Formula, Symmetry, System, Functional, Result
Ti4MoN4, No. 87, spin-orbit: if heavy, "phonons alone in r2SCAN, at 300 K", "phonon-limited resistivity at 300 K in r2SCAN, with any correction for spin-orbit coupling 31.77 μΩ cm; mean free path of electrons at 300 K in r2SCAN, with any correction for spin-orbit coupling 5.9 nm"
ScZr2B2N2, R-3m, spin-orbit: if heavy, "phonons alone in r2SCAN, at 300 K", "phonon-limited resistivity at 300 K in r2SCAN, with any correction for spin-orbit coupling 12.53 μΩ cm; mean free path of electrons at 300 K in r2SCAN, with any correction for spin-orbit coupling 15.2 nm"
OsPtAl2, P4/mmm, spin-orbit: if heavy, "the Boltzmann equation for a metal (on r2SCAN's electron-phonon coupling, with PBEsol's spin-orbit correction)", "phonon-limited resistivity at 300 K in r2SCAN, with any correction for spin-orbit coupling 4.06 μΩ cm; phonon-limited resistivity at 300 K along the best direction in r2SCAN, with any correction for spin-orbit coupling 3.92 μΩ cm; ratio of the highest to the lowest resistivity by direction in r2SCAN, with any correction for spin-orbit coupling 1.11; mean free path of electrons at 300 K in r2SCAN, with any correction for spin-orbit coupling 57.4 nm; Drude lifetime of the electrons at 300 K 54.5 fs; resistivity at 300 K of a square wire 8 nm wide in r2SCAN, with any correction for spin-orbit coupling 21.5 μΩ cm"
Mg2PtAg, Fm-3m, spin-orbit: if heavy, "the Boltzmann equation for a metal (on r2SCAN's electron-phonon coupling, with PBEsol's spin-orbit correction)", "phonon-limited resistivity at 300 K in r2SCAN, with any correction for spin-orbit coupling 5.37 μΩ cm; phonon-limited resistivity at 300 K along the best direction in r2SCAN, with any correction for spin-orbit coupling 5.37 μΩ cm; ratio of the highest to the lowest resistivity by direction in r2SCAN, with any correction for spin-orbit coupling 1.00; mean free path of electrons at 300 K in r2SCAN, with any correction for spin-orbit coupling 20.3 nm; Drude lifetime of the electrons at 300 K 16.5 fs; resistivity at 300 K of a square wire 8 nm wide in r2SCAN, with any correction for spin-orbit coupling 17.5 μΩ cm"
CoNiP4, No. 18, spin-orbit: if heavy, "phonons alone in r2SCAN, at 300 K", "phonon-limited resistivity at 300 K in r2SCAN, with any correction for spin-orbit coupling 56.98 μΩ cm; mean free path of electrons at 300 K in r2SCAN, with any correction for spin-orbit coupling 4.7 nm"
Cu4AlSi, P21/m, spin-orbit: if heavy, "phonons alone in r2SCAN, at 300 K", "phonon-limited resistivity at 300 K in r2SCAN, with any correction for spin-orbit coupling 7.03 μΩ cm; mean free path of electrons at 300 K in r2SCAN, with any correction for spin-orbit coupling 22.5 nm"
Sc4SiSe3, No. 139, spin-orbit: if heavy, "phonons alone in r2SCAN, at 300 K", "phonon-limited resistivity at 300 K in r2SCAN, with any correction for spin-orbit coupling 22.72 μΩ cm; mean free path of electrons at 300 K in r2SCAN, with any correction for spin-orbit coupling 7.7 nm"
TaNbC, No. 156, spin-orbit: if heavy, "the Boltzmann equation for a metal (on r2SCAN's electron-phonon coupling, with PBEsol's spin-orbit correction)", "phonon-limited resistivity at 300 K in r2SCAN, with any correction for spin-orbit coupling 24.00 μΩ cm; phonon-limited resistivity at 300 K along the best direction in r2SCAN, with any correction for spin-orbit coupling 20.48 μΩ cm; ratio of the highest to the lowest resistivity by direction in r2SCAN, with any correction for spin-orbit coupling 1.28; mean free path of electrons at 300 K in r2SCAN, with any correction for spin-orbit coupling 14.2 nm; Drude lifetime of the electrons at 300 K 24.5 fs; resistivity at 300 K of a square wire 8 nm wide in r2SCAN, with any correction for spin-orbit coupling 52.4 μΩ cm"
Ti2GaC, No. 166, spin-orbit: if heavy, "phonons alone in r2SCAN, at 300 K", "phonon-limited resistivity at 300 K in r2SCAN, with any correction for spin-orbit coupling 15.42 μΩ cm; mean free path of electrons at 300 K in r2SCAN, with any correction for spin-orbit coupling 10.7 nm"
ScZr4Os5, No. 166, spin-orbit: if heavy, "the Boltzmann equation for a metal (on r2SCAN's electron-phonon coupling, with PBEsol's spin-orbit correction)", "phonon-limited resistivity at 300 K in r2SCAN, with any correction for spin-orbit coupling 3.62 μΩ cm; phonon-limited resistivity at 300 K along the best direction in r2SCAN, with any correction for spin-orbit coupling 3.48 μΩ cm; ratio of the highest to the lowest resistivity by direction in r2SCAN, with any correction for spin-orbit coupling 1.13; mean free path of electrons at 300 K in r2SCAN, with any correction for spin-orbit coupling 56.2 nm; Drude lifetime of the electrons at 300 K 60.2 fs; resistivity at 300 K of a square wire 8 nm wide in r2SCAN, with any correction for spin-orbit coupling 26.4 μΩ cm"
LiAu2, No. 166, spin-orbit: if heavy, "the Boltzmann equation for a metal (on r2SCAN's electron-phonon coupling, with PBEsol's spin-orbit correction)", "phonon-limited resistivity at 300 K in r2SCAN, with any correction for spin-orbit coupling 5.88 μΩ cm; phonon-limited resistivity at 300 K along the best direction in r2SCAN, with any correction for spin-orbit coupling 4.24 μΩ cm; ratio of the highest to the lowest resistivity by direction in r2SCAN, with any correction for spin-orbit coupling 6.22; mean free path of electrons at 300 K in r2SCAN, with any correction for spin-orbit coupling 17.3 nm; Drude lifetime of the electrons at 300 K 13.8 fs; resistivity at 300 K of a square wire 8 nm wide in r2SCAN, with any correction for spin-orbit coupling 8.9 μΩ cm"
LiAg6Au, No. 123, spin-orbit: if heavy, "the Boltzmann equation for a metal (on r2SCAN's electron-phonon coupling, with PBEsol's spin-orbit correction)", "phonon-limited resistivity at 300 K in r2SCAN, with any correction for spin-orbit coupling 3.51 μΩ cm; phonon-limited resistivity at 300 K along the best direction in r2SCAN, with any correction for spin-orbit coupling 2.91 μΩ cm; ratio of the highest to the lowest resistivity by direction in r2SCAN, with any correction for spin-orbit coupling 1.34; mean free path of electrons at 300 K in r2SCAN, with any correction for spin-orbit coupling 30.2 nm; Drude lifetime of the electrons at 300 K 23.9 fs"
VCr3B8, No. 6, spin-orbit: if heavy, "phonons alone in r2SCAN, at 300 K", "phonon-limited resistivity at 300 K in r2SCAN, with any correction for spin-orbit coupling 15.07 μΩ cm; mean free path of electrons at 300 K in r2SCAN, with any correction for spin-orbit coupling 7.8 nm"